Calculated properties

| formula | space group | case | functional | remark | result |
|---|---|---|---|---|---|
| Ag3Zn4Al4 | P-1 | (100) surface, 4.7 Å film | PBEsol | - | vacuum work function 4.35 eV |
| monoclinic Pd5PtCu4 | P2/m | - | PBEsol | - | density 12.11 g/cc; nearest-neighbor distance averaged over all atoms 2.569 Å; a 4.656 Å; b-axis lattice constant 2.693 Å; unit-cell parameter c 10.84 Å; β (conventional cell) 98.19 degrees |
| monoclinic CrClBr2 | C2/m | freestanding sheet, 1L nanosheet | rev-vdW-DF2 | - | cleaving energy 0.21 J/m2 |
| monoclinic WMoS4 | Cm | Sc_Mo defect (site 1 of 2), 1 out of 6 | SCAN+rVV10 | doubtful | total spin moment per cell 0.236 μ_B; maximum local spin moment 0.087 μ_B |
| triclinic Ga13Si2Al5B5As25 | P1 | pair in the close arrangement | PBEsol | doubtful | pair interaction energy (negative = attractive) 0.272 eV |
| hexagonal Pd2AuZn6 | P-62m | (10-10) surface plane, 19.1 Å slab | TM | - | vacuum work function 4.64 eV |
| monoclinic Ti2Nb3N5 | C2/m | (010) surface plane, 8.6 Å slab | BLYP | doubtful: it includes the strain energy of another functional's geometry | surface energy γ 0.73 J/m2 |
| monoclinic In3Ga2Al3P8 | Pm | Ga_Al[0] defect (site 3 of 3), 32-atom supercell, referenced to the pure elements | PBEsol | - | E_form 0.36 eV |
| tetragonal V5RhSi2 | P-4m2 | Va_V[0] defect (site 1 of 2), 32-atom supercell, referenced to the pure elements | r2SCAN | - | E_form 2.41 eV |
| IrPt | - | (001) film, about 8 Å thick, with Rh for the outermost Ir | PBEsol | - | vacuum work function 5.45 eV |
| orthorhombic europium trifluoride | - | (100) surface plane, 9.9 Å slab | HSE06 | - | maximum local spin moment 5.940 μ_B |
| YHfNi2Al4 | Amm2 | (010) surface, 6.1 Å film | PBEsol | - | vacuum work function 4.19 eV |
| cubic Sr2TiRuO6 | Fm-3m | La_Sr defect, 1 out of 8 | r2SCAN+rVV10 | - | average DOS within approximately ±0.4 eV of the Fermi level 0.192 states/eV per atom; spin polarization ratio near the Fermi energy -93.85 %; total spin moment per cell 7 μ_B; maximum local spin moment 1.107 μ_B |
| rhombohedral Mg2CoZn3 | R-3m | Mg_Co[0] defect, 24 atoms per supercell | PBEsol | - | average DOS within approximately ±0.4 eV of the Fermi level 0.422 states/eV per atom; spin polarization ratio near the Fermi energy -3.25 %; total spin moment per cell 0.409 μ_B; maximum local spin moment 0.136 μ_B |
| tetragonal CaGe3 | I4/mmm | (101) surface plane, 12.6 Å slab | r2SCAN | - | vacuum work function 4.19 eV |
| triclinic Pb3CdSSe3 | P1 | H_i[0] defect, 32-atom supercell, referenced to the pure elements | PET-OMAD-S (machine-learned potential) | - | E_form 0.60 eV |